Calculated properties

Ca4BiS2I [I4/mmm] | PBEsol | ΔHf: -1.6 eV per atom
Sn2CaSrTeS3 [Pm, no. 6] | PET-OMat-S (machine-learned potential) | volume: 29 Å3/atom
VNbMoP3 [R3] | PBEsol | DOS near EF (about ±0.4 eV): 0.458 states/eV per atom
Zn2MnBa2P2O2 [I4/mmm, no. 139] | optB88-vdW (remark: doubtful: it includes the strain energy of another functional's geometry) | ΔHf: -1.5 eV per atom
VTa2SiC4 [P3m1, no. 156] | MACE-MPA-0 (machine-learned potential) | ΔHf: 0.0 eV per atom
AlGaInBAs3N [P1, no. 1] | r2SCAN | ΔHf: -0.3 eV per atom
Pd3MoTi2Ge3 [Amm2, no. 38] | HSE03 | calculated energy band gap: 0.0 eV
In2TlAl2Sb5 [Imm2], at 1.5 GPa | rMS-RPBEl | volume: 33 Å3/atom